Calculated properties

Crystal & Symmetry & System & Functional & Result \\
\hline
alpha-Al2O3 & R-3c & P on Al's site, charge -2, C3 symmetry & RPBE at r2SCAN's lattice & average P–O bond length over 3 bonds to the defect P 1.929 angstrom \\
zircon (O4SiZr) & - & complex of F incorporated on the O sublattice and P incorporated on the Si sublattice, q = 0, point group Cs & HSE06 at r2SCAN's lattice & average P–O bond length over 3 bonds to the defect P 1.580 angstrom; smallest bond length r(F–Zr) at the defect centre 2.073 angstrom \\